DFT results

Crystal; Symmetry; Case; Theory; Remark; Result; experiment
CuGeC; P3̄m1, no. 164; -; r2SCAN; -; volume 14 Å³ per atom; -
V₅O₆; R3̄, no. 148; -; r2SCAN+U; -; volume 10 Å³ per atom; -
Mg5O3; R3m; -; r2SCAN; -; "density 2.86 g/cm³; energy above competing phases 54 meV/atom; cohesive energy 4.31 eV/atom; states at Fermi level 0.10 per eV per atom"; -
Sr₃Y₂Sb₄; Pmc2₁, no. 26; -; r2SCAN; -; formation energy -1.3 eV per atom; -
Fe2ZrS7; Pm; -; r2SCAN+rVV10; -; formation energy -0.7 eV per atom; -
Cu₂Se₃; C2/m, no. 12; -; r2SCAN+rVV10; -; "density 6.08 g/cm³; energy above competing phases 15 meV/atom; cohesive energy 3.42 eV/atom; states at Fermi level 0.39 per eV per atom"; -
CuSc₂Te₂F₄; Cmcm, no. 63; -; r2SCAN+rVV10; -; volume 20 Å³ per atom; -
NiPd₂O₃; Pm, no. 6; -; r2SCAN+U; -; "density 7.68 g/cm³; energy above competing phases 91 meV/atom; states at Fermi level 0.26 per eV per atom"; -
BaIn₂RuO₆; R3, no. 146; -; r2SCAN; -; volume 13 Å³ per atom; -
BiCoMn₂O₆; P2/c, no. 13; -; r2SCAN+U+rVV10; -; magnetic moment 0.7 μB per atom; -
AgScMoO₅; Cmce, no. 64; -; r2SCAN; -; "density 4.10 g/cm³; energy above competing phases 43 meV/atom; cohesive energy 5.63 eV/atom"; -
SrCaAu2As2; P-62m; (11-22) surface; r2SCAN+rVV10; -; surface energy 0.8 J/m²; -
Ta₃Se₄; Pnnm, no. 58; -; r2SCAN+rVV10; -; "density 10.49 g/cm³; cohesive energy 5.85 eV/atom; states at Fermi level 0.301 per eV per atom"; -
Ba₂Al₂Te₅; Pbca, no. 61; -; r2SCAN; -; "density 4.91 g/cm³; energy above competing phases 17 meV/atom; cohesive energy 3.81 eV/atom"; -
LaSi₃As₅; Pnma, no. 62; -; r2SCAN+rVV10; -; formation energy -0.5 eV per atom; -
Ti₉Mo₃Al₄; Pmm2, no. 25; -; r2SCAN; -; "density 5.31 g/cm³; energy above competing phases 7 meV/atom; cohesive energy 4.93 eV/atom; states at Fermi level 0.85 per eV per atom"; -
TiNbMn₃Fe; P6₃mc, no. 186; double counting: fixed, bands: r2scan, kelvin: 600; r2SCAN+DMFT at 600 K with a fixed double counting, paramagnetic; -; "paramagnet's gap by DMFT 0.0 eV; paramagnet's largest lasting local moment along one axis by DMFT 0.53 μB; largest instantaneous local moment along one axis by DMFT 2.08 μB"; -
YFeSi₂; Cmcm, no. 63; -; r2SCAN; -; "shear modulus 66 GPa; Young's modulus 167 GPa"; -
NbV4Ga3; Im-3m; -; r2SCAN; metallic, and in good metals electrons carry most of the heat; "Debye mean of the sound speeds 2.66 km/s; highest sound speed in any direction 6.42 km/s; lowest sound speed in any direction 1.22 km/s; acoustic impedance of a polycrystal 37.3 MRayl; least lattice thermal conductivity at 300 K by Cahill's model 0.87 W/(m K)"; -
Sc2GeS5; Pmmn; -; r2SCAN+rVV10; -; volume 21 Å³ per atom; -
Li4NbO5; P-1; -; r2SCAN; -; formation energy -2.3 eV per atom; -
CuNiCoSnS₄; P4̄2₁m, no. 113; -; r2SCAN+rVV10; -; "density 4.74 g/cm³; energy above competing phases 84 meV/atom; cohesive energy 4.15 eV/atom; states at Fermi level 0.19 per eV per atom"; -
CuCoAuSe₃; Pca2₁, no. 29; -; r2SCAN+rVV10; -; "density 8.85 g/cm³; energy above competing phases 55 meV/atom; cohesive energy 3.71 eV/atom; states at Fermi level 0.31 per eV per atom"; -
YScZrO₅; P2₁/c, no. 14; -; r2SCAN; -; volume 13 Å³ per atom; -
ordered Sn₀.₅Ge₀.₅; P2₁/m, no. 11; -; r2SCAN; -; volume 29 Å³ per atom; -
Gd3Nb4O3; I4/mmm; -; r2SCAN; -; "largest atomic moment 6.95 μB; magnetisation 0.00 T; size of the spin polarisation at Fermi level 0.00 %; lead of parallel spins over the best other order -22 meV per magnetic atom"; -
InGeRuO₆; P312, no. 149; -; r2SCAN; -; "shear modulus 87 GPa; Young's modulus 225 GPa"; -
Fe₂GaVO₆; R3, no. 146; -; r2SCAN+U; -; formation energy -2.0 eV per atom; -
Nb₃P₄; R3̄m, no. 166; -; r2SCAN+rVV10; -; volume 17 Å³ per atom; -
CdOI₂; P2₁/c, no. 14; -; r2SCAN+rVV10; -; formation energy -0.7 eV per atom; -
C₂₆H₂₂O₂N₆S₁₆; P1̄, no. 2; gap: HSE06, wavelength: 589, thickness: 500; r2SCAN with independent particles and HSE06's gap, where absorption reaches 1 per μm; by direct transitions alone, 1.86 eV above the indirect gap; photon energy at which absorption reaches 1 per μm 2.84 eV; -
As2Se3; Pbcn; -; r2SCAN; -; "density 3.94 g/cm³; energy above competing phases 34 meV/atom; cohesive energy 2.77 eV/atom"; "As2Se3 (amorphous, glass): density 4.69 g/cm³; As2Se3 (phase not stated): cohesive energy 2.93 eV per atom (heats of formation)"